## LuMg3 in Fm-3m
PBEsol results
density of states within about 0.2 eV of the Fermi level: 0.453 states/eV per atom
mean Fermi velocity: 7.364 10⁵ m/s

## Y4AsP2Te in Cmmm
HSE06 results
density of states within about 0.2 eV of the Fermi level: 0.209 states/eV per atom
shear modulus (Hill average): 56.77 GPa
Young's modulus (Hill average): 138.6 GPa
Poisson's ratio (Hill average): 0.221
longitudinal speed of sound in a polycrystal: 5.507 km/s
transverse speed of sound in a polycrystal: 3.297 km/s

## Ge3C in R-3m
LDA results
density of states within about 0.2 eV of the Fermi level: 0.093 states/eV per atom

## Sc3C2 in R-3m, constrained to the Sc3N2 lattice
HSE06 results
density of states within about 0.2 eV of the Fermi level: 0.268 states/eV per atom

## VReS3Te in P3m1, on the lattice of MoReS3Te
LDA results
density of states within about 0.2 eV of the Fermi level: 0.864 states/eV per atom
largest spin moment on one atom: 0.001 μB

## GeSn9 in R3m
HSE06 results
density of states within about 0.2 eV of the Fermi level: 0.035 states/eV per atom

## HfTiSe4 in P2/m, -2% biaxial strain in the (100) plane
rVV10 results
density of states within about 0.2 eV of the Fermi level: 0.237 states/eV per atom
energy relative to the unstrained cell: 7.470 meV/atom
mean in-plane stress, positive in tension: -2.573 GPa

## AlInNSb in R3m
r2SCAN+SOC results
density of states within about 0.2 eV of the Fermi level: 0.386 states/eV per atom

## rock-salt ScSe in Fm-3m
HSE06 results
density of states within about 0.2 eV of the Fermi level: 0.481 states/eV per atom
mean Fermi velocity: 8.370 10⁵ m/s

## Nb5V3 in P4/mmm, constrained to the V3Mo5 lattice
HSE06 results
density of states within about 0.2 eV of the Fermi level: 1.149 states/eV per atom

## ZrHfS2Te2 in P-3m1, (0001) in-plane biaxial strain of +0.5%
r2SCAN+rVV10 results
density of states within about 0.2 eV of the Fermi level: 0.268 states/eV per atom
energy relative to the unstrained cell: 0.579 meV/atom
mean in-plane stress, positive in tension: 0.618 GPa

## AlRh2La2Si in P4mm, constrained to the La2Co2AlSi lattice
AM05 results
density of states within about 0.2 eV of the Fermi level: 0.436 states/eV per atom

## Sr2Mg2SiGe in P4mm, -0.75% uniaxial strain along [110]
optB88-vdW results
density of states within about 0.2 eV of the Fermi level: 0.103 states/eV per atom
energy relative to the unstrained cell: 0.394 meV/atom
uniaxial stress, positive in tension: -0.574 GPa

## SnZnAgTi in P4mm
LAK results
density of states within about 0.2 eV of the Fermi level: 0.516 states/eV per atom
mean Fermi velocity: 3.653 10⁵ m/s

## CoPtHf4 in P4/mmm
r2SCAN results
density of states within about 0.2 eV of the Fermi level: 0.656 states/eV per atom
spin polarisation near the Fermi level: -4.97 %
largest spin moment on one atom: 1.402 μB

## HfCo2Si2 in I4/mmm
r2SCAN results
density of states within about 0.2 eV of the Fermi level: 0.428 states/eV per atom
Drude plasma energy (mean over directions): 4.509 eV
Drude plasma energy (in the basal plane): 3.759 eV
Drude plasma energy (along c): 5.721 eV
resistivity times mean free path, ρλ (mean over directions): 12.83 10⁻¹⁶ Ω m²
resistivity times mean free path, ρλ (in the basal plane): 17.18 10⁻¹⁶ Ω m²

## Cu5AuIn2 in I4/mmm
r2SCAN+SOC results
density of states within about 0.2 eV of the Fermi level: 0.268 states/eV per atom

## Zn2Ni6C in Fm-3m
revTPSS results
density of states within about 0.2 eV of the Fermi level: 0.204 states/eV per atom

## bcc Ta
AM05 results
density of states within about 0.2 eV of the Fermi level: 1.357 states/eV per atom
mean Fermi velocity: 5.898 10⁵ m/s
Drude plasma energy (mean over directions): 8.866 eV
resistivity times mean free path, ρλ (mean over directions): 4.229 10⁻¹⁶ Ω m²
experiment: plasma energy 6.2 eV

## Al5PtCo4 in P4/mmm, sheared by +3.38% between the [110] and [001] axes
HSE12s+SOC results
density of states within about 0.2 eV of the Fermi level: 0.131 states/eV per atom
energy relative to the unstrained cell: 4.957 meV/atom
shear stress: 4.336 GPa

## Pb3GeSn2 in P3m1
PBEsol results
density of states within about 0.2 eV of the Fermi level: 0.205 states/eV per atom
shear modulus (Hill average): 14.37 GPa
Young's modulus (Hill average): 38.06 GPa
elastic constant C11: 57.47 GPa
elastic constant C12: 25.93 GPa
elastic constant C13: 24.54 GPa

## PbGe3 in I-42d, constrained to the SnGe3 lattice
v2-sregTM results
density of states within about 0.2 eV of the Fermi level: 0.039 states/eV per atom

## B3AlNSb3 in R3m
HSEsol results
density of states within about 0.2 eV of the Fermi level: 0.250 states/eV per atom

## Au4Hf in I4/m
PBEsol results
density of states within about 0.2 eV of the Fermi level: 0.283 states/eV per atom
shear modulus (Hill average): 46.84 GPa
Young's modulus (Hill average): 129.1 GPa
elastic constant C11: 214.3 GPa
elastic constant C12: 149.8 GPa
elastic constant C13: 163.6 GPa